Calculated properties

[DFT-PBE] rhombohedral Zr3CN (space group R-3), [0001] axis strained uniaxially by +1.6%: density of states within about 0.2 eV of the Fermi level = 0.715 states/eV per atom
[DFT-PBEsol] Ru3RhAl4 (space group P4/mmm), P4/mmm order with 33% unlike pairs (remark: doubtful): density of states within about 0.4 eV of the Fermi level = 0.603 states/eV per atom
[SCAN] orthorhombic CrSbO4 (space group Cmcm) (remark: not the ground state): magnetic moment = 0.50 μB/atom
[r²SCAN+rVV10] monoclinic Co5Ni (space group P2/m), +1.5% isotropic strain within the (001) plane: magnetic moment = 1.63 μB/atom
[DFT-PBEsol] cubic PdAuAgIn (space group F-43m): density of states within about 0.2 eV of the Fermi level = 0.314 states/eV per atom, mean Fermi velocity = 11.74 10⁵ m/s
[Tersoff (force field)] cubic Si7Ge (space group P-43m), +2.4% isotropic strain within the (001) plane: energy relative to the unstrained cell = 9.985 meV/atom, mean in-plane stress, positive in tension = 3.235 GPa
[PBE+U] tetragonal EuAu4Si2 (space group P4_2/mmc): magnetic moment = 1.01 μB/atom
[DFT-PBE] orthorhombic Eu2CrMnSb4 (space group Imm2): volume = 25.8 Å³/atom
[DFT-PBE] MgZn6Se7 (space group R3m), -0.8% biaxial strain in the (0001) plane: theoretical band gap = 1.25 eV
[DFT-PBE] HfZrGe2O8 (space group I-4), +1% biaxial strain in the (100) plane: volume = 10.8 Å³/atom
[PET-MAD-S 1.6 (machine-learned potential)] monoclinic SrLuAl4Ge4 (space group P2/m): volume = 21.5 Å³/atom
[DFT (LDA)] cubic K2TaBiO6 (space group Fm-3m): theoretical smallest direct gap = 0.744 eV
[DFT-PBEsol] Ag2MgHfSe4 (space group P-3m1): volume = 24.1 Å³/atom
[PBE+D3(BJ)] rhombohedral ScAsSe2Te (space group R3m): electron effective mass = 1.00 m_e
[DFT-r2SCAN] trigonal PbCdTe2 (space group P3m1): density = 5.839 g/cm³, mean distance to the nearest neighbour = 2.911 Å, lattice constant a = 4.631 Å, lattice constant c = 8.802 Å, mean distance from the Te site to its first shell of neighbours = 2.946 Å
[DFT-PBEsol] monoclinic Pt3NiGeSi3 (space group Pm), P = 8 GPa: density of states within about 0.2 eV of the Fermi level = 0.266 states/eV per atom